Computed values

With scalar-relativistic r2SCAN, we obtain for a pair of neutral Rb and In atoms in vacuum (lowest electronic state found, relative to the separate atoms) (remark: not checked against measurements) an interaction energy (1.3 Å apart) of 66.40 eV, an interaction energy (1.4 Å apart) of 46.19 eV, an interaction energy (1.5 Å apart) of 32.38 eV, an interaction energy (1.6 Å apart) of 22.84 eV, an interaction energy (1.8 Å apart) of 11.54 eV and an interaction energy (2 Å apart) of 5.857 eV.
With rev-vdW-DF2, we obtain for cleavage of hydrogen from surface-bound AlHI2, with AlI2 and H both staying adsorbed, on Al3Ta(110) terminated by aluminum (remark: this method puts whole depositions too far uphill) a reaction energy (each species adsorbed separately) of 0.67 eV.